Task: estimate the harmonic transition-state theory on RPBE//rev-vdW-DF2 result for the reaction Ni(Cp)* → Ni(cyclo[CCHCHCHCH])* + H* on Si-terminated NiSi2(111).
Answer: lg(k_fwd/s⁻¹) at 200 °C -3.7, lg(k_fwd/s⁻¹) at 300 °C -0.7, lg(k_fwd/s⁻¹) at 400 °C 1.4 and log10 of the reverse rate coefficient in s⁻¹ per surface site at 300 °C, for unit coverages of the reacting species -0.2

Task: estimate the harmonic transition-state theory on r²SCAN+rVV10//rev-vdW-DF2 result for CH2C(C)CH2* dissociation to CH2CCH2* + C* on β-Mo2N(001) (Mo/N termination) (remark: the same calculation in rev-vdW-DF2 missed its lab check on barriers).
Answer: lg(k_fwd/s⁻¹) at 200 °C -7.5, lg(k_fwd/s⁻¹) at 300 °C -3.8, lg(k_fwd/s⁻¹) at 400 °C -1.2 and log10 of the reverse rate coefficient in s⁻¹ per surface site at 300 °C, for unit coverages of the reacting species -7.4